Simulation summary

Compound; System; Functional; Remark; Result
a-SiNaBaOx (Si:Na:Ba = 65:22:13); -; r²SCAN; a learned potential made the glass; low-frequency dielectric constant 6.049
Fe–Ga–Zr–B metallic glass (68 at.% Fe, 12 at.% Ga, 6 at.% Zr and 14 at.% B); -; r²SCAN; a learned potential made the glass; specific mass 7.42 g/cm^3
amorphous Cu59B21Pd13Zr7; -; r²SCAN; "a learned potential made the glass; not converged"; thermopower S at room temperature 3.1 μV K⁻¹
a-SiNO (atomic ratio Si:N:O = 40:40:20); Nb substituting for Si; HSE06; "this method missed its lab check in oxides; a learned potential made the glass"; "spread (1σ) across sites of the vertical defect level above Ev for charge +1 to 0 0.37 eV; spread (1σ) across sites of the vertical defect level above Ev for charge 0 to +1 0.47 eV; spread (1σ) across sites of the vertical defect level above Ev for charge 0 to -1 0.51 eV; spread (1σ) across sites of the vertical defect level above Ev for charge -1 to 0 1.07 eV"